ωB97X-D3(BJ) run on gaseous Cu(acac)(thf)⁻, doublet, in loosely held pieces, anion of: (acetylacetonato)(tetrahydrofuran)copper (remark: the ion is at best metastable) finished: net Hirshfeld charge on the Cu atom = -0.27 e, Hirshfeld spin population on the Cu atom = 0.90
ωB97X-D3(BJ) run on gaseous Cu(nacnac)(C2H4)⁻, doublet, rearranged, anion of: (N,N'-dimethyl-2,4-pentanediiminato)(ethylene)copper (remark: the ion is at best metastable) finished: net Hirshfeld charge on the Cu atom = 0.25 e, Hirshfeld spin population on the Cu atom = 0.02